h-BN, H_{i}–C_{N} center, at the measured lattice, charge 0, atom: C with 1 H at 1.11 Å and 3 B at 1.52 Å, part of the defect by PBEsol ΔSCF on r²SCAN geometries (remark: such values missed their lab check) => C 1s binding energy minus that of carbon substituting for nitrogen in charge state -1 2.85 eV
clean InP(110), reaction GeH4(g) → GeH3* + H* (dissociative adsorption; GeH3 goes to the In atom and H to the P atom) at two bonded surface atoms (bare In and bare P), 1.47 nm² cell by transition-state theory on ωB97M-V//r²SCAN+rVV10 (remark: r2SCAN+rVV10 missed its lab check on barriers) => log₁₀ of the rate of crossing the barrier from the gas, per free site, in s⁻¹, at p = 1 Torr and T = 400 °C -5.3, log₁₀ of the rate of crossing the barrier from the gas, per free site, in s⁻¹, at p = 1 Torr and T = 550 °C -3.6, log₁₀ of the rate of crossing the barrier from the gas, per free site, in s⁻¹, at p = 1 Torr and T = 700 °C -2.4, log k (base 10, s⁻¹) referenced to the adsorbed state, T = 400 °C 1.3, log k (base 10, s⁻¹) referenced to the adsorbed state, T = 550 °C 3.4, log k (base 10, s⁻¹) referenced to the adsorbed state, T = 700 °C 4.8